Calculated properties

## Zr2RuGe2 in P4/mbm, (100) face, 9.7 Å film
PBEsol results
calculated band gap: 0.00 eV

## Sc3Ru2Co, (110) slab, about 9 Å thick ({110} on the underlying cubic axes), with Mg for the outermost Co
HSE06 results
calculated band gap: 0.00 eV

## OsO2Cl2 in I4/mmm, 2D slab, 1 layer
r²SCAN+D3(BJ) results
calculated band gap: 0.00 eV

## Co3Si, (100) slab, about 8 Å thick, with Rh for the outermost Co
HSE12s results
calculated band gap: 0.00 eV